Calculated properties

formula, case, functional, remark, "dopant or impurity segregation energy, bulk Au substitutional site as zero (negative if trapped) [eV]"
bismuth at the Σ7 (321)[-111] symmetric tilt grain boundary in fcc gold, "substituting on the most compressed Au site, one solute atom per 0.95 nm²", DFT (r2SCAN), this method missed its lab check, -0.08